Simulation summary

Formula & Space group & Theory & Result & measured \\
\hline
tetragonal RuPb$_{2}$ & #123 & r²SCAN & C13 26.18 GPa; C33 94.76 GPa; C44 3.11 GPa; Poisson's ratio (Hill) 0.392 & - \\
rhombohedral Ti$_{2}$InN & #160 & HLE17 & calculated bandgap 0.00 eV & Ti2InN (Cr2AlC type, P63/mmc): band gap 0 eV (a metal, no gap) \\